r2SCAN+U+rVV10 run on MgMnCl4 (P2/c, monoclinic) finished: density = 2.72 g cm⁻³, decomposition energy ΔEd (compound minus competing phases) = 1 meV per atom
DFT-r2SCAN run on Zr3Ti2Sn3C (P6_3/mcm, hexagonal) finished: net magnetic moment μ = 0.00 μ_B/atom
DFT-PBE run on monoclinic LiYO2 (P21/c) finished: ΔHf = -2.93 eV/atom
DFT-r2SCAN run on OsSi4As3P (P1, triclinic) finished: ΔHf = -0.23 eV/atom
DFT-r2SCAN run on CuVS2 (P6_3mc, hexagonal) finished: net magnetic moment μ = 0.00 μ_B/atom
DFT-r2SCAN run on Gd2UHfN4 (R3m, rhombohedral) finished: ΔHf = -1.76 eV/atom
r2SCAN+rVV10 run on Rb3K5Be8O12 (P1) finished: density = 2.98 g cm⁻³, decomposition energy ΔEd (compound minus competing phases) = 13 meV per atom, atomization energy per atom = 4.91 eV/atom
r2SCAN+rVV10 run on Pt2SeBr2 (Immm, orthorhombic) finished: density = 8.22 g cm⁻³, decomposition energy ΔEd (compound minus competing phases) = 30 meV per atom, atomization energy per atom = 3.89 eV/atom
DFT-PBE run on KGdO2 (R-3m, rhombohedral) finished: incompressibility = 76 GPa
r2SCAN+rVV10 run on Li4Cr2TcO7 (P1, triclinic) finished: density = 4.72 g cm⁻³, decomposition energy ΔEd (compound minus competing phases) = 28 meV per atom, atomization energy per atom = 5.15 eV/atom
r2SCAN+U run on MnV2O7 (P6_3/m, hexagonal) finished: net magnetic moment μ = 0.00 μ_B/atom
r2SCAN+rVV10 run on Ti2Os2Be (I4/mmm, tetragonal) finished: maximum on-site magnetic moment = 0.41 μ_B, Js = 0.20 T, unsigned degree of spin polarisation at EF = 12 %, min(E_non-FM) − EFM = 10 meV per magnetic atom
DFT-r2SCAN run on GdAlF6 (Fm-3m, cubic) finished: density = 3.80 g cm⁻³, decomposition energy ΔEd (compound minus competing phases) = 63 meV per atom, atomization energy per atom = 5.69 eV/atom
DFT-r2SCAN run on KMgFe4As4 (P4/mmm, tetragonal) finished: maximum on-site magnetic moment = 2.60 μ_B, Js = 0.00 T, unsigned degree of spin polarisation at EF = 0.0 %, min(E_non-FM) − EFM = -82 meV per magnetic atom
spin-polarised G₀W₀@r2SCAN (with PBE+U's spin-orbit coupling added) run on Cd2Mn3O8 (C2/m) finished: CBM spin splitting (G0W0+SOC, r²SCAN starting point) = 0.04 eV, Eg (r²SCAN+G₀W₀+SOC) = 2.84 eV, position of the lowest empty d state relative to the CBM from r²SCAN-based G₀W₀ with spin-orbit coupling = 0.00 eV
DFT-r2SCAN run on CsLiCd3S4 (R3m, rhombohedral) finished: volume per atom = 25.8 Å^3/atom